DFT results

Crystal; Case; Method; Remark; Isotropic ²⁹Si hyperfine coupling a [MHz]; Axial ²⁹Si hyperfine coupling b (A∥ = a + 2b) [MHz]
c-Si; Ga–Mn defect pair (Ga_{Si}–Mn_{i}), charge +1, spin 5/2, about C3v symmetry, nucleus: Si with 4 Si at 2.36 to 2.42 Å and 1 Mn at 2.82 Å, 2.82 Å from the atom with the most spin, mean of 3 alike; hybrid DFT (HSE06); the isotropic part lacks core polarization; -4.53; -0.81
4H-SiC; As–Mg defect pair (As_{Si}–Mg_{Si}), 4H polytype, charge +1, spin 1, on the hexagonal site of Si and the quasi-cubic site of Si, about Cs symmetry, nucleus: Si with 4 C at 1.86 to 1.90 Å, 1.86 Å from the atom with the most spin; PBEsol on HSE06 geometries; the isotropic part lacks core polarization; 8.85; -0.06
low quartz (SiO2); Ga–K defect pair (Ga_{Si}–K_{i}), charge +1, spin 1/2, about C1 symmetry, nucleus: Si with 4 O at 1.60 to 1.62 Å, 3.53 Å from the atom with the most spin; PBEsol on HSE06 geometries; "HSE06, which gave the structure, may spread the hole too far; the isotropic part lacks core polarization"; 9.60; -0.34